Computed values

We ran DFT (r2SCAN) on Sr2MnO4 (I4/mmm) and found that its AFM–PM transition temperature TN is 80 K, its mean-field transition temperature TMF is 217 K, its Curie-Weiss temperature θCW is -269 K, its magnon energy bandwidth is 37 meV and its speed of the fastest magnons is 15 km/s. When it is measured, the Néel temperature is 170 K (K2NiF4 type, neutron diffraction). When Dy2Au2Sn (P42/mnm) is calculated with DFT (r2SCAN), the EFG Vzz (Au) is -10.3 ×10²¹ V/m², the ηQ(Au) is 0.03, the Au quadrupolar coupling constant CQ (absolute value) is 136 MHz and the highest Au NQR frequency is 68.0 MHz. When As1 Ca1 Fe2 N1 (Cmcm, #63) is calculated with DFT (r2SCAN), the EFG Vzz (As) is -2.40 ×10²¹ V/m² and the ηQ(N) is 0.01. We ran DFT (r2SCAN) on Cu1 O7 S2 (P-1, #2) (calculated at 300 K) and found that its κph ∥ a is 1.8 W/m·K, its b-axis lattice thermal conductivity is 2.0 W/m·K and its lattice part of the thermal conductivity along c is 2.2 W/m·K.